Simulation summary

- gaseous AlCl2(OH), name: dichloro(hydroxo)aluminium: binary-encounter-Bethe (BEB) theory on G0W0 levels//ωB97X-D3(BJ) (remark: this method missed its lab check) peak total electron-impact ionization cross section 10.9 Å²
- ordered Hf0.5Zr0.5O2 [Pc], nearest-neighbor Vac_O–Ta_Hf pair, polar orthorhombic phase, Hf and Zr in alternate (001) planes, charge 0, spin 1/2, on the O site with 2 Hf and 2 Zr at a mean 2.19 Å, about C1 symmetry, nucleus: Hf with 7 O at 2.04 to 2.25 Å, 3.51 Å from the atom with the most spin: HSE (remark: hardly checked against measurements for such a metal; the isotropic part lacks core polarization) isotropic ¹⁷⁷Hf hyperfine coupling a 16.3 MHz, axial ¹⁷⁷Hf hyperfine coupling b (A∥ = a + 2b) 0.56 MHz
- the reaction SiH3N(CH3)2* → SiH2N(CH3)2* + H* on Si-terminated NbSi2(10-12) precovered with 3.9 N(CH3)2 per nm², 1.53 nm² cell: r²SCAN+rVV10//rev-vdW-DF2 (remark: the same calculation in rev-vdW-DF2 missed its lab check on clean surfaces' barriers; the layer rearranges into a higher form than its reference, and a lower one may exist; getting through the layer probably has a higher barrier; no saddle, as the path falls straight to the products; the top lies below the separated reactants or products) energy of the proposed path's top relative to the gas-phase reactant -0.56 eV
- C on O's site with added H near the interface of amorphous SiO2 on amorphous InGaZnO4, 6.7 Å into the amorphous InGaZnO4 from interface 2: HISS (remark: one site in one model; the glass itself may hold the carrier; the passivant doesn't stay bonded at the defect; a nearby site is lower; a lower state of another sort isn't counted; includes a wider rearrangement of the stack; an unsure charge correction; its depth differs with its charge; the same calculation in HSE06 missed its lab check) transition level above valence band of amorphous InGaZnO4 (+7/+3) 3.15 eV
- amorphous In-Ga-Zn oxide (In:Ga:Zn = 2:1:2), O atom (bonded to 3 In and 1 Zn; 3.74 Å from the defect) at an O vacancy (charge 0; the missing O was bonded to 1 In and 3 Zn; nearest metals Zn at 1.5 Å, In at 1.9 Å, Zn at 2.3 Å, Zn at 2.5 Å and Zn at 3.7 Å): HSE06 on r²SCAN geometries (remark: such values missed their lab check; a learned potential made the glass) quadrupole coupling C_Q of ¹⁷O -2.87 MHz
- H-decorated V_O near the interface between the (001) face of monoclinic HfO2 and amorphous SiO2, a-SiO2 side of interface 1, d = 2.0 Å: r²SCAN (remark: one site in one model; includes a wider rearrangement of the stack; not checked against measurements) passivation reaction energy (negative if exothermic) exchanging atoms with H2 molecules (Fermi level at mid-gap of monoclinic HfO2) -0.71 eV
- As dangling bond (backed by two Ga) with Se in place of the As near the interface of Al2O3 on As-terminated GaAs(001), depth 0.7 Å in the GaAs, upper As-terminated (001) face against Al2O3, interface 1: HSE (remark: one site in one model; one charge is only metastable; the carrier is trapped on other atoms nearby; this method missed its lab check) transition level above valence band of GaAs (+1/0) -0.11 eV
- an extra Ga atom in amorphous Ta2O5, charge +1, Fermi level at mid-gap, mean over cells' lowest sites: r²SCAN (remark: not checked against measurements; a learned potential made the glass) solution energy (against bulk Ga) -0.51 eV, solution energy (against a free Ga atom) -3.35 eV